DFT results

r2SCAN predicts that the (100) surface of HfZn8Si7Sb16 (space group I-4) has a surface energy per unit area of 0.63 J m⁻².

r2SCAN predicts that the triclinic Pt₂Au₁₃(112) surface (space group P1̄, #2) has a surface energy per unit area of 0.98 J m⁻².

PBEsol predicts that the (130) surface of CrB-type HfAl (space group Cmcm) has a surface energy per unit area of 2.03 J m⁻².

r2SCAN gives the tetragonal TlAlSe₂(110) surface (space group I4/mcm, #140) a surface energy per unit area of 0.12 J m⁻².

r2SCAN+rVV10 gives the (110) surface of La4Ge2Bi (space group I-42d) a surface energy per unit area of 1.04 J m⁻².

r2SCAN gives the monoclinic ordered Sc₃Te₀.₅Se₁.₅(103̄) surface (space group P2₁/m, #11) a surface energy per unit area of 0.78 J m⁻².

r2SCAN gives the monoclinic Mg₅Au₄Ge(510) surface (space group C2/m, #12) a surface energy per unit area of 0.82 J m⁻².

r2SCAN gives the orthorhombic ZnBeO₂(120) surface (space group Pna2₁, #33) a surface energy per unit area of 1.28 J m⁻².

r2SCAN gives the tetragonal Na₂ZnSiS₄(112) surface (space group I4̄, #82) a surface energy per unit area of 0.48 J m⁻².

r2SCAN predicts that the (110) surface of clinopyroxene CaZnGe2O6 (space group C2/c) has a surface energy per unit area of 0.78 J m⁻².

r2SCAN+rVV10 gives the rhombohedral Sb₈S₃(011̄5) surface (space group R3̄m, #166) a surface energy per unit area of 0.50 J m⁻².

r2SCAN+rVV10 predicts that the orthorhombic Ag₂Se(210) surface (space group Pnma, #62) has a surface energy per unit area of 0.62 J m⁻².